Computed values

Formula & Functional & Remark & sum of net atomic Bader charges over the adsorbate [e] & Adsorption-induced work function change at a coverage of one adsorbate per 1.58 nm² [eV] & Upper end of the adsorbate's harmonic vibrational spectrum [1/cm] \\
\hline
CHCHCHCHC adsorbed on Si-terminated PtSi(011) (axes b < a < c) & rev-vdW-DF2 & the surface itself rearranges & -2.13 & -0.39 & 3083 \\